Calculated properties

vacancy-compensated Ba-doped Hf$_{0.5}$Zr$_{0.5}$O$_{2}$ (monoclinic, P21/c) with 3.12% Ba on cation sites and 1.56% vacancies on O sites (Zr$_{16}$Hf$_{15}$BaO$_{63}$ SQS supercell, one configuration, matched to the polar phase's (111) plane at 0% biaxial strain, own lowest-energy orientation) was studied in r2SCAN+rVV10 (remark: the monoclinic phase is strongly distorted), where its average Born effective charge of Ba equals 2.88 e, its average Born effective charge of Hf equals 5.23 e, its average Born effective charge of Zr equals 5.27 e and its average Born effective charge of O equals -2.63 e.